According to QSGW, Al2WO6 (space group P42/mnm, No. 136) has a QSGW direct band gap of 4.63 eV. According to QSGW, Pd3Sc2S6 (space group Im-3m) has a QSGW direct band gap of 3.01 eV. According to QSGW, TlLaO3 (space group Pnma, No. 62) has a QSGW direct band gap of 2.84 eV.